Calculated properties

r²SCAN+rVV10 predicts that Cr incorporated on the Ti sublattice (Cr_Ti) (site 2 of 2) in RuTi₂HfO₈ (No. 47) (1 out of 6) (remark: not the ground state) has a density of states within about 0.4 eV of the Fermi level of 0.169 states/eV per atom, a spin polarisation near the Fermi level of -27.97 %, a net spin moment of the cell of 9.965 μB and a largest spin moment on one atom of 2.561 μB.

HSEsol predicts that a thin film exposing the (100) face of AlBiO₃ (thickness ≈ 8 Å, indices referred to the ordered cell) has a calculated band gap of 3.47 eV.

rev-vdW-DF2 predicts that Sb substituting for Se (site 1 of 6) in TaWSSe3 (Cm) (1 in 12) has a density of states within about 0.4 eV of the Fermi level of 0.329 states/eV per atom.

r²SCAN predicts that Pt₂La₃Ge₄ (No. 12) has a shortest distance between two atoms of 2.458 Å.